PBEsol with the coupling to phonons predicts that Be2PdRh (Fm-3m) has a Sommerfeld coefficient of 2.57 mJ/(mol K²).